amorphous 19In2O3-34.5ZnO-33.3SnO2-13.1ZrO2 (mol%) / r²SCAN with HSE06's shift (remark: a learned potential made the glass) / n(633 nm): 2.086
amorphous 53Al2O3-47La2O3 (mol%) / r²SCAN+rVV10 (remark: a learned potential made the glass; this method failed its lab check; its conductivities tend to be low) / harmonic (Allen-Feldman) thermal conductivity at 100 K: 0.391 W/m·K / harmonic (Allen-Feldman) thermal conductivity at 150 K: 0.544 W/m·K / harmonic (Allen-Feldman) thermal conductivity at 200 K: 0.652 W/m·K / harmonic (Allen-Feldman) thermal conductivity at 250 K: 0.728 W/m·K / harmonic (Allen-Feldman) thermal conductivity at 400 K: 0.849 W/m·K / harmonic (Allen-Feldman) thermal conductivity at 500 K: 0.886 W/m·K